Calculated properties

Boltzmann equation in PET-MAD, on a structure that the potential relaxed and DFT didn't gives NaAl2GeAs [P3m1] (temperature: 300) a share of the lattice thermal conductivity that is tunnelling between modes at 300 K by the Boltzmann equation in a learned potential of 1.61 %, a share of the heat-carrying phonons' scattering that is by four-phonon collisions at 300 K by the Boltzmann equation in a learned potential of 12.4 %, a free path beyond which half of the heat is carried at 300 K by the Boltzmann equation in a learned potential of 27.6 nm, a lattice thermal conductivity along a at 300 K by the Boltzmann equation in a learned potential of 7.00 W/(m K), a lattice thermal conductivity along b at 300 K by the Boltzmann equation in a learned potential of 7.00 W/(m K) and a lattice thermal conductivity along c at 300 K by the Boltzmann equation in a learned potential of 1.67 W/(m K).

Boltzmann equation in PET-MAD, on a structure that the potential relaxed and DFT didn't gives ZnGa2GeN4 [I-42m] (temperature: 300) a share of the lattice thermal conductivity that is tunnelling between modes at 300 K by the Boltzmann equation in a learned potential of 0.32 %, a share of the heat-carrying phonons' scattering that is by four-phonon collisions at 300 K by the Boltzmann equation in a learned potential of 3.4 %, a free path beyond which half of the heat is carried at 300 K by the Boltzmann equation in a learned potential of 333.3 nm, a lattice thermal conductivity along a at 300 K by the Boltzmann equation in a learned potential of 90.16 W/(m K), a lattice thermal conductivity along b at 300 K by the Boltzmann equation in a learned potential of 90.16 W/(m K) and a lattice thermal conductivity along c at 300 K by the Boltzmann equation in a learned potential of 92.06 W/(m K).